crystal; symmetry; theory; result
C10H8N4O2; P-1; r²SCAN+rVV10; "elastic stiffness C11 18.1 GPa; elastic stiffness C12 9.5 GPa; elastic stiffness C13 8.1 GPa; elastic stiffness C22 44.1 GPa; elastic stiffness C23 6.5 GPa; elastic stiffness C33 18.4 GPa"
LaYPt2; Amm2; r²SCAN; "elastic stiffness C11 132 GPa; elastic stiffness C12 85.4 GPa; elastic stiffness C13 92.7 GPa; elastic stiffness C22 126 GPa; elastic stiffness C23 68.2 GPa; elastic stiffness C33 147 GPa"
MgPtGa4; Cmcm; r²SCAN; "elastic stiffness C44 29.5 GPa; elastic stiffness C55 50.5 GPa; elastic stiffness C66 22.3 GPa"
Y2Hf2O5S2; I4/mmm; r²SCAN; "elastic stiffness C11 251 GPa; elastic stiffness C12 66.2 GPa; elastic stiffness C13 106 GPa; elastic stiffness C33 219 GPa; elastic stiffness C44 39.0 GPa; elastic stiffness C66 86.5 GPa"
Ba2Au3Si; Pmm2; r²SCAN; "elastic stiffness C44 17.2 GPa; elastic stiffness C55 19.1 GPa; elastic stiffness C66 17.6 GPa"
ordered LaCu2Ge1.5Si0.5; P-4m2; r²SCAN; "elastic stiffness C11 168 GPa; elastic stiffness C12 59.6 GPa; elastic stiffness C13 80.0 GPa; elastic stiffness C33 155 GPa; elastic stiffness C44 61.9 GPa; elastic stiffness C66 50.7 GPa"
Sr6ZnAl; I4/mmm; r²SCAN; "elastic stiffness C11 32.9 GPa; elastic stiffness C12 10.0 GPa; elastic stiffness C13 11.2 GPa; elastic stiffness C33 28.4 GPa; elastic stiffness C44 12.5 GPa; elastic stiffness C66 17.4 GPa"
Ti6NbRh5; Immm; r²SCAN; "elastic stiffness C44 66.3 GPa; elastic stiffness C55 98.1 GPa; elastic stiffness C66 67.3 GPa"
Sc4PdAu3; Pmmm; r²SCAN; "elastic stiffness C44 27.9 GPa; elastic stiffness C55 49.1 GPa; elastic stiffness C66 49.6 GPa"
Sc3Co2; C2/m; r²SCAN; elastic stiffness C46 -3.8 GPa
CuMoO3F2; P2_1/m; r²SCAN; "elastic stiffness C11 186 GPa; elastic stiffness C12 48.2 GPa; elastic stiffness C13 54.6 GPa; elastic stiffness C22 87.0 GPa; elastic stiffness C23 62.1 GPa; elastic stiffness C33 144 GPa"
K3WO(SH)S3; Pmn2_1; r²SCAN+rVV10; "elastic stiffness C11 39.7 GPa; elastic stiffness C12 12.6 GPa; elastic stiffness C13 13.4 GPa; elastic stiffness C22 40.3 GPa; elastic stiffness C23 12.5 GPa; elastic stiffness C33 37.4 GPa"